harmonic transition-state theory on rev-vdW-DF2 run on the reaction Rh(EtCp)(chd)* → Rh(cyclo[CH2CHCHCHCHCH])(EtCp)* + H* on Rh(211), chd: 1,3-cyclohexadiene (remark: this method missed its lab check on barriers; an adsorbate's ring lies on the surface, and has nearly left its metal; further bonds break past the saddle) finished: 200 °C forward rate constant, log10(k/s⁻¹) = 8.8, 300 °C forward rate constant, log10(k/s⁻¹) = 9.6, 400 °C forward rate constant, log10(k/s⁻¹) = 10.2
harmonic transition-state theory on r2SCAN+rVV10//rev-vdW-DF2 run on reaction Co(Me-amd)2* + H* → Co(Me-amd)* + HMe-amd* on Si-terminated CoSi2(111) precovered with 8.1 H per nm², 1.49 nm² cell, HMe-amd: N,N'-dimethylacetamidine, Me-amd: N,N'-dimethylacetamidinate (remark: the same calculation in rev-vdW-DF2 missed its lab check on clean surfaces' barriers; it may split as it lands; the layer has a lower arrangement that the search missed; may be too fast, as any rise to the separated fragments isn't counted) finished: log10 of the site-normalized forward rate constant in s⁻¹ at unit coverages, 200 °C = 2.5, log10 of the site-normalized forward rate constant in s⁻¹ at unit coverages, 300 °C = 4.3, log10 of the site-normalized forward rate constant in s⁻¹ at unit coverages, 400 °C = 5.6
harmonic transition-state theory on RPBE//rev-vdW-DF2 run on reaction ZrI* + H* → Zr* + HI* on Al-terminated D023-ZrAl3(110) (remark: no saddle was found on the path) finished: log10 of the site-normalized forward rate constant in s⁻¹ at unit coverages, 200 °C = -12.9, log10 of the site-normalized forward rate constant in s⁻¹ at unit coverages, 300 °C = -8.1, log10 of the site-normalized forward rate constant in s⁻¹ at unit coverages, 400 °C = -4.7, lg(k_rev/s⁻¹) at 300 °C, site-normalised, unit coverages = 13.0
harmonic transition-state theory on r2SCAN+rVV10//rev-vdW-DF2 run on CH₂CH + O → C₂H₂ + OH reaction with all species adsorbed on Ir(100) (remark: the same calculation in rev-vdW-DF2 missed its lab check on barriers) finished: log10 of the site-normalized forward rate constant in s⁻¹ at unit coverages, 200 °C = 2.1, log10 of the site-normalized forward rate constant in s⁻¹ at unit coverages, 300 °C = 4.1, log10 of the site-normalized forward rate constant in s⁻¹ at unit coverages, 400 °C = 5.4, lg(k_rev/s⁻¹) at 300 °C, site-normalised, unit coverages = -2.5